Calculated properties

RPBE//rev-vdW-DF2 gives the reaction AlCpCl2* → AlCpCl* + Cl* on Al/Co-terminated CoAl(110) an activation barrier from the adsorbed reactant of 0.11 eV and an energy of the transition state relative to the gas-phase reactant of -1.19 eV. r2SCAN+rVV10//rev-vdW-DF2 predicts that the reaction SiH2F2* → SiH2F* + F* on Si-terminated PtSi(011) (axes b < a < c) (remark: the same calculation in rev-vdW-DF2 missed its lab check) has an activation barrier from the adsorbed reactant of 0.59 eV and an energy of the transition state relative to the gas-phase reactant of 0.31 eV. rev-vdW-DF2 gives the reaction CH3C(CH2)NCHC* → CH2C(CH2)NCHC* + H* on Ni-terminated δ-Ni2Si(100) (axes b < a < c) (remark: this method missed its lab check; the surface itself rearranges) an activation barrier from the adsorbed reactant of 0.87 eV. RPBE//rev-vdW-DF2 gives the reaction NCCN* → 2 CN* on Mo(321) (remark: the top lies below the separated reactants or products) an activation barrier from the adsorbed reactant of -0.01 eV. RPBE//rev-vdW-DF2 gives the reaction Ru(cyclo[C(CH(CH3)2)CHCHC(CH2)CHCH])(chd)* → Ru(chd)* + cyclo[C(CH(CH3)2)CHCHC(CH2)CHCH]* on Ru(0001) (chd: 1,3-cyclohexadiene) an activation barrier from the adsorbed reactant of 0.39 eV. optB88-vdW//rev-vdW-DF2 predicts that the CH₂CCH* → CH₂C* + CH* step on ruthenium/silicon-terminated CsCl-type RuSi(110) (remark: the same calculation in rev-vdW-DF2 missed its lab check) has an activation barrier from the adsorbed reactant of 0.92 eV. RPBE//rev-vdW-DF2 predicts that the reaction C2H2* → 2 CH* on Si-terminated hexagonal MoSi2(10-11) (remark: a much lower path may exist) has an activation barrier from the adsorbed reactant of 1.66 eV and an energy of the transition state relative to the gas-phase reactant of -0.41 eV. rev-vdW-DF2 gives the reaction SiOC(CH3)(CHC(CH3)(O))* → acac* + Si* on Si-terminated MnP-type RhSi(011) (axes b < a < c) (acac: acetylacetonate) (remark: this method missed its lab check) an activation barrier from the adsorbed reactant of 0.88 eV. rev-vdW-DF2 predicts that the reaction (Cp)* → cyclo[CCHCHCHCH]* + H* on Rh(111) precovered with 9.9 O per nm² (1.01 nm² surface supercell) (remark: this method missed its lab check on clean surfaces' barriers; the layer rearranges into a higher form than its reference, and a lower one may exist; the search may have missed a lower arrangement of the layer) has an activation barrier from the adsorbed reactant of 1.57 eV, a reverse activation barrier from the separately adsorbed products of 0.37 eV and an energy of the transition state less that on the clean surface, both relative to the gas of 1.78 eV. RPBE//rev-vdW-DF2 predicts that the elementary step CHCCHCC* → CCCHCC* + H* at the Al/Rh-terminated (110) surface of RhAl has an activation barrier from the adsorbed reactant of 1.06 eV. RPBE//rev-vdW-DF2 gives splitting of chemisorbed SiHF₂ into adsorbed SiHF and a fluorine adatom on Si-terminated NiSi₂(111) an activation barrier from the adsorbed reactant of 1.04 eV. RPBE//rev-vdW-DF2 gives Ta(HBr)(NH₂)Br₄* → Ta(NH₂)Br₄* + HBr* on the N-terminated ε-TaN(101̄1) surface (remark: only an estimate, as no saddle converged; a reactant or product has no intact minimum; further bonds break past the saddle; the top lies below the separated reactants or products) an activation barrier from the adsorbed reactant of -0.04 eV. rev-vdW-DF2 predicts that AlF* → Al* + F* on Ir(111) (remark: this method missed its lab check) has an activation barrier from the adsorbed reactant of 2.52 eV and an energy of the transition state relative to the gas-phase reactant of -0.88 eV. r2SCAN+rVV10//rev-vdW-DF2 gives splitting of chemisorbed TaCl₅ into adsorbed TaCl₄ and a chlorine adatom on Si-terminated TaSi₂(101̄2) (remark: the same calculation in rev-vdW-DF2 missed its lab check) an activation barrier from the adsorbed reactant of 0.27 eV and an energy of the transition state relative to the gas-phase reactant of -1.59 eV. rev-vdW-DF2 gives the dissociation step PO(a) → O(a) + P(a) on TiAl(110) (γ phase, Al termination) (remark: this method missed its lab check) an activation barrier from the adsorbed reactant of 0.03 eV. rev-vdW-DF2 predicts that the reaction Cu(hfac)2* → Cu(CF3C(O)CC(CF3)O)(hfac)* + H* on Al-terminated θ-CuAl2(001) precovered with 15.9 Al per nm² (1.83 nm² cell, hfac: hexafluoroacetylacetonate) (remark: this method missed its lab check on clean surfaces' barriers; it may split as it lands; only an estimate, as no saddle converged) has an activation barrier from the adsorbed reactant of 2.37 eV. r2SCAN+rVV10//rev-vdW-DF2 gives cyclo[CH(SiCl₃)CHCHCHCH]* → cyclo[CH(SiCl₂)CHCHCHCH]* + Cl* on Si-terminated C54-TiSi₂(111) (remark: the same calculation in rev-vdW-DF2 missed its lab check) an activation barrier from the adsorbed reactant of 1.12 eV and an energy of the transition state relative to the gas-phase reactant of 0.34 eV. optB88-vdW//rev-vdW-DF2 predicts that acac detachment on Al/Ir-terminated IrAl(110) (Al(CH₃CH(CH₂)CH₃)(acac) → Al(CH₃CH(CH₂)CH₃) + acac, all species adsorbed) (acac: acetylacetonate) (remark: the same calculation in rev-vdW-DF2 missed its lab check; the saddle has no imaginary mode on a rigid slab; the surface itself rearranges) has an activation barrier from the adsorbed reactant of 1.28 eV. RPBE//rev-vdW-DF2 gives SiH₂N(CH₃)₂* → N(CH₃)₂* + SiH₂* on the Si-terminated TiSi(210) surface (b < c < a) an activation barrier from the adsorbed reactant of 0.77 eV. r2SCAN+rVV10//rev-vdW-DF2 predicts that the reaction AlH(CH3)2* → Al(CH3)2* + H* on Al/Sc-terminated Al3Sc(111) precovered with 16.4 Al per nm² (1.16 nm² cell) (remark: the same calculation in rev-vdW-DF2 missed its lab check on clean surfaces' barriers; the surface itself rearranges; the layer rearranges into a lower form than its reference; an adsorbed state may be short-lived; the barrier may be too high, as the path starts above the reactants' lowest state; counts from the reactant's rearranged layer) has an activation barrier from the adsorbed reactant of 0.52 eV and a reverse activation barrier from the separately adsorbed products of 0.18 eV. r2SCAN+rVV10//rev-vdW-DF2 gives the reaction Al(CH3CH(CH2)CH3)2(N(CH3)2)* → Al(CH3CH(CH2)CH3)(N(CH3)2)* + CH3CH(CH2)CH3* on Al-terminated Al3Ta(110) (remark: the same calculation in rev-vdW-DF2 missed its lab check; the saddle is mainly another motion than the bond's breaking) an activation barrier from the adsorbed reactant of 0.14 eV and an energy of the transition state relative to the gas-phase reactant of -2.13 eV. optB88-vdW//rev-vdW-DF2 gives decomposition of adsorbed CH₂NH₂ to adsorbed CH₂ and adsorbed NH₂ on Ni/Si-terminated NiSi(111) (remark: the same calculation in rev-vdW-DF2 missed its lab check) an activation barrier from the adsorbed reactant of 1.07 eV. r2SCAN+rVV10//rev-vdW-DF2 predicts that the dissociation step MoO(NH₂)Cl₄(ad) → MoOCl₄(ad) + NH₂(ad) on β-Mo₂N(001) with mixed Mo/N termination (remark: the same calculation in rev-vdW-DF2 missed its lab check; may include the slab's own magnetism; the barrier may be too low, as DFT didn't follow the whole path) has an activation barrier from the adsorbed reactant of 0.59 eV. RPBE//rev-vdW-DF2 predicts that the surface reaction SiH₂_ads → SiH_ads + H_ads on single-crystal Cu(111) has an activation barrier from the adsorbed reactant of 0.25 eV. r2SCAN+rVV10//rev-vdW-DF2 gives the reaction AlH3(N(CH3)3)* → AlH3* + N(CH3)3* on Al/Ni-terminated NiAl(110) precovered with 6.4 Cl per nm² (0.94 nm² surface supercell) (remark: the same calculation in rev-vdW-DF2 missed its lab check on clean surfaces' barriers; the layer rearranges into a higher form than its reference, and a lower one may exist; the search may have missed a lower arrangement of the layer; only an estimate, as no saddle converged) an activation barrier from the adsorbed reactant of 1.61 eV. RPBE//rev-vdW-DF2 predicts that decomposition of adsorbed SiCl₂CH₃ to adsorbed CH₃ and adsorbed SiCl₂ on Co/Si-terminated CoSi(100) has an activation barrier from the adsorbed reactant of 1.14 eV. r2SCAN+rVV10//rev-vdW-DF2 gives the reaction WO2Cl* → WOCl* + O* on W(110) (remark: the same calculation in rev-vdW-DF2 missed its lab check) an activation barrier from the adsorbed reactant of 0.11 eV.